DFT results

r²SCAN predicts that Zr2TiAg (P4/mmm, No. 123) has an interband ε2 at 3 eV of 16 and an interband ε2 at 5 eV of 7.1. r²SCAN predicts that CrAgAu6 (P4/mmm, No. 123) has an interband ε2 at 0.5 eV of 126, an interband ε2 at 0.75 eV of 78, an interband ε2 at 1 eV of 37, an interband ε2 at 1.25 eV of 23, an interband ε2 at 1.5 eV of 17 and an interband ε2 at 2 eV of 9.4. r²SCAN predicts that Pd2Au3Ga2 (C2/m, No. 12) has an interband ε2 at 3 eV of 10 and an interband ε2 at 5 eV of 7.1. r²SCAN predicts that PtCu2Au (Pmmm, No. 47) has an interband ε2 at 0.5 eV of 38, an interband ε2 at 0.75 eV of 25, an interband ε2 at 1 eV of 22, an interband ε2 at 1.25 eV of 22, an interband ε2 at 1.5 eV of 23 and an interband ε2 at 2 eV of 20. r²SCAN predicts that rock-salt ThC (Fm-3m) has an interband ε2 at 3 eV of 5.2 and an interband ε2 at 5 eV of 8.7. r²SCAN gives LaCu2Al2 (I4/mmm, No. 139) an interband ε2 at 0.5 eV of 44, an interband ε2 at 0.75 eV of 37, an interband ε2 at 1 eV of 39, an interband ε2 at 1.25 eV of 20, an interband ε2 at 1.5 eV of 15 and an interband ε2 at 2 eV of 15. r²SCAN predicts that La2Ag4In5 (Immm, No. 71) has an interband ε2 at 0.5 eV of 68, an interband ε2 at 0.75 eV of 48, an interband ε2 at 1 eV of 34, an interband ε2 at 1.25 eV of 35, an interband ε2 at 1.5 eV of 35 and an interband ε2 at 2 eV of 23. r²SCAN gives ScAlGe2 (P4/mmm, No. 123) an interband ε2 at 3 eV of 17 and an interband ε2 at 5 eV of 9.0. r²SCAN gives BaPdIn2Si (I4mm, No. 107) an interband ε2 at 3 eV of 11 and an interband ε2 at 5 eV of 5.7. r2SCAN+rVV10 gives TaTe2 (C2/m, No. 12) an interband ε2 at 0.5 eV of 7.3, an interband ε2 at 0.75 eV of 11, an interband ε2 at 1 eV of 14, an interband ε2 at 1.25 eV of 14, an interband ε2 at 1.5 eV of 15 and an interband ε2 at 2 eV of 9.9. r²SCAN predicts that La2CuAl7 (P-4m2, No. 115) has an interband ε2 at 3 eV of 17 and an interband ε2 at 5 eV of 7.5. r2SCAN+rVV10 gives Ba2AlSb2 (Ibam, No. 72) an interband ε2 at 3 eV of 11 and an interband ε2 at 5 eV of 7.5.